transition-state theory on optB88-vdW//r²SCAN+rVV10 run on amorphous HfO2 surface bearing 6.7 OH groups per nm², reaction O-H* + SiH3Cl → O-SiH3* + HCl, supercell area 1.19 nm², p_gas = 10 Pa (remark: r2SCAN+rVV10 missed its lab check on sticking probabilities; a lower path may exist; one patch of a glass that a learned potential made; other bonds change too) finished: log10(net TOF / s⁻¹) at 150 °C, without competing reactions = -3.9, log10(net TOF / s⁻¹) at 250 °C, without competing reactions = -3.1, log10(net TOF / s⁻¹) at 350 °C, without competing reactions = -2.6, log10(net TOF / s⁻¹) at 450 °C, without competing reactions = -2.2